Simulation summary

Q: What does r²SCAN give for the gamma-elemental gallium (001) surface (another cut)?
A: The surface formation energy is 0.53 J/m^2.
Experiment gives Ga (Cmce) a mean surface energy of 0.767 J/m² (283 to 293 K).

Task: estimate the r²SCAN result for LuCuGa₃ (space group I-4m2).
Answer: magnetization M 0.00 μB per atom

Task: estimate the derived from our DFT code (HSE06), and from the study of doping limits (r2SCAN+rVV10, against HSE06's band edges) result for Cs₂PtI₄ (space group P4/mmm).
Answer: energy span from the hole-doping limit to the electron-doping limit 0.97 eV

Task: estimate the r2SCAN+rVV10 result for Zn4SiTe6 (space group P-42m).
Answer: density 5.50 g/cm3, E_hull (compound itself excluded from the hull) 18 meV per atom and cohesive energy E_c 2.81 eV atom⁻¹

Task: estimate the r²SCAN result for K3AlF6 (space group Fm-3m).
Answer: magnetization M 0.00 μB per atom

Task: estimate the the study of a defect (r2SCAN, against HSE06's band edges) result for the point defect Hᵢ in Sr₂RuH₆ (space group Fm-3m).
Answer: E_f(defect) at E_F = (E_V + E_C)/2 for the most favorable chemical potentials 1.20 eV

Task: estimate the r2SCAN+rVV10 result for the (20-1) surface of TaAs2 (space group C2/m).
Answer: work function φ 5.16 eV

Q: What does r²SCAN give for Sc2Hf4Si3 (space group I4/mcm)?
A: The cell volume per atom is 19.0 Å^3/atom.

Task: estimate the PBE-D3(BJ) result for the AlPO₄ cancrinite framework at a temperature of 339 K and a pressure of 8 bar.
Answer: energy ΔE above the quartz-type phase 10.4 kJ/mol per T

Task: estimate the VASP (PBEsol with hybrid band edges) result for GaAs–GaP mixed crystal with 40% GaP and Be impurities at a density of 10^17.9 cm⁻³ (growth conditions: 1000 °C, anion share 0.3).
Answer: log10 of the hole concentration in cm⁻³ 17.83, acceptor level measured from the valence-band edge 0.0278 eV and chemical-potential supersaturation -1.00 eV

Task: estimate the an independent-particle absorption spectrum (r2SCAN, shifted to HSE06's gap) result for Li2MgGeO4 (space group Pmn21) (gap: HSE06, wavelength: 589, thickness: 500).
Answer: theoretical absorption onset relative to the band gap 0.03 eV, refractive index at 589 nm 1.67 and Δn(589 nm) 0.007

Q: What does r2SCAN+rVV10 give for WSe₃Cl (space group P-1)?
A: The density is 6.54 g/cm3, the E_hull (compound itself excluded from the hull) is 159 meV per atom and the cohesive energy E_c is 3.97 eV atom⁻¹.

Task: estimate the r2SCAN+D4 result for tetragonal copper monoiodide.
Answer: density 5.96 g/cm3 and E_hull (compound itself excluded from the hull) 32 meV per atom
In experiments on CuI (marshite, F-43m), the density is 5.63 g/cm³.

Task: estimate the r²SCAN result for BaPd₂Si (space group Pnma).
Answer: magnetization M 0.00 μB per atom

Q: What does PBE give for ZrMoP (space group P-62m)?
A: The density is 7.53 g/cm3, the E_hull (compound itself excluded from the hull) is -60 meV per atom, the cohesive energy E_c is 6.34 eV atom⁻¹ and the DOS at the Fermi level is 0.43 per eV per atom.

Task: estimate the r²SCAN result for Sm₂YbCF₄ (space group R-3m) (remark: 4f levels left out).
Answer: theoretical energy gap 0.00 eV

Q: What does HSE06 give for CsAu₃S₂ (space group P-3m1)?
A: The theoretical energy gap is 2.62 eV.

Q: What does r2SCAN+rVV10 give for the (211) surface of La3PbC (space group Pm-3m)?
A: The work function φ is 2.59 eV.

Q: What does our DFT code (r2SCAN) give for MoS₂–WS₂ alloy (30% WS₂) doped with Nb to 10^20.7 cm⁻³, grown at 1100 °C, anion share 0.75 and a hydrogen partial pressure of 10^−4 bar, with a post-growth anneal at 675 °C (remark: hydrogen from H2 or its compound with the anion, whichever gives it the lower chemical potential; an upper limit)?
A: The log10 of the compensating charge density in cm⁻³ is 12.

Q: What does our DFT code (PBE-D3) give for (t-Bu)2MeSiOMe at 200 °C?
A: The transition-state energy on oxide is 1.02 eV, the ΔE of reaction on oxide is -0.35 eV and the log₁₀(fraction of the slower surface coated) is -4.56.

Q: What does r²SCAN give for K26Si6O25 (space group P3)?
A: The magnetization M is 0.00 μB per atom.

Task: estimate the r²SCAN result for BaNbF6 (space group R-3m).
Answer: density 4.70 g/cm3, E_hull (compound itself excluded from the hull) 45 meV per atom and cohesive energy E_c 5.37 eV atom⁻¹

Q: What does r2SCAN+rVV10 give for ZrIrSb (space group F-43m)?
A: The magnetization M is 0.00 μB per atom.

Task: estimate the r²SCAN result for Zr₉Ni₈ (space group Immm).
Answer: magnetization M 0.00 μB per atom